Computed values

CuPt-ordered CuGaS2
functional: DFT-LDA
energy relative to the I-42d structure: 159.9 meV/atom

LiAgF2 (space group R-3m)
functional: r2SCAN meta-GGA
remark: doubtful: it includes the strain energy of another functional's geometry
energy relative to the I-42d structure: -38.07 meV/atom

CuInSe2 (copper indium selenide) (space group I4_1/amd, No. 141)
functional: PET-OMAD-S (machine-learned potential)
energy relative to the I-42d structure: 161.1 meV/atom

CdSnAs2 (cadmium tin arsenide) (space group R-3m, No. 166)
functional: DFT (PBE)
remark: doubtful: it includes the strain energy of another functional's geometry
energy relative to the I-42d structure: 141.8 meV/atom

ZnGeAs2 (space group R3m, No. 160)
functional: PET-MAD-S 1.6 (machine-learned potential)
energy relative to the I-42d structure: 52.22 meV/atom